ZnPbF6 (R-3, #148), +3% uniaxial strain parallel to [1-100] by HSE06 → lowest zone-centre optic mode frequency (negative when imaginary) 74.54 cm⁻¹
V4FeMo3 (Fmmm, #69) by PBEsol → lowest zone-centre optic mode frequency (negative when imaginary) 114.1 cm⁻¹
Mo3S3Se2Te (P3m1, #156) by r2SCAN+D3(BJ) → lowest zone-centre optic mode frequency (negative when imaginary) 21.19 cm⁻¹
Pb2SnZnSe4 (Pm, #6) by PBEsol → lowest zone-centre optic mode frequency (negative when imaginary) 16.13 cm⁻¹
InGa2Te2 (R3m) by HSE06 → lowest zone-centre optic mode frequency (negative when imaginary) 56.43 cm⁻¹
La2PtPd (Fm-3m) by PBEsol → lowest zone-centre optic mode frequency (negative when imaginary) 43.71 cm⁻¹
CaS3 (Aea2), -2.25% biaxial strain in the (001) plane by PBEsol → lowest zone-centre optic mode frequency (negative when imaginary) 45.22 cm⁻¹
1T-titanium(IV) telluride (P-3m1, #164), +4.5% shear deformation between [1-100] and [11-20] by HSE06+D3(BJ) → lowest zone-centre optic mode frequency (negative when imaginary) 111.6 cm⁻¹
Mg2Be3STe4 (R3m) by PET-OMat-S (machine-learned potential) → lowest zone-centre optic mode frequency (negative when imaginary) 27.49 cm⁻¹
Co2FeGa (P4/mmm, #123), lattice fixed to that of Co2FeAl by r2SCAN → lowest zone-centre optic mode frequency (negative when imaginary) 145.8 cm⁻¹
Zr3S2Se4 (P-3m1, #164), +2% (0001) biaxial strain by rVV10+SOC → lowest zone-centre optic mode frequency (negative when imaginary) 21.10 cm⁻¹
MgYCo4 (F-43m, #216) by HSEsol (remark: doubtful: the run may have ended in a false, metastable or unconverged electronic or spin state) → lowest zone-centre optic mode frequency (negative when imaginary) -371.4 cm⁻¹